BaCdSbF [P4/nmm, #129] by r2SCAN+rVV10 → elastic tensor component C11 98.9 GPa, elastic tensor component C12 21.0 GPa, elastic tensor component C13 33.7 GPa, elastic tensor component C33 50.5 GPa, elastic tensor component C44 26.2 GPa, elastic tensor component C66 20.1 GPa
La₆Pt₁₃Ga₄ [Im-3m, #229] by r2SCAN → elastic tensor component C11 172 GPa, elastic tensor component C12 122 GPa, elastic tensor component C44 57.6 GPa